formula, system, functional, remark, Cu 2p3/2 core-electron binding energy (CEBE) from EF on a scale anchored to one measured line [eV], ΔBE(Cu 2p3/2) vs. the substrate peak [eV]
clean Cu(111), "surface Cu atom (bonded to 9 Cu, and to Cl of the adsorbate; 0.1 Å above the adsorbate-free surface's top heavy atom; one of 2 alike) beside intact adsorbed MoO2Cl2, coverage 1.14 × 10¹⁴ cm⁻²", RPBE ΔSCF on r2SCAN+rVV10 geometries, "its lab check passed, but had no case like this; partly dissociated, with a bond stretched by over 18%; at best metastable, as a reacted form is lower", 932.55, -0.26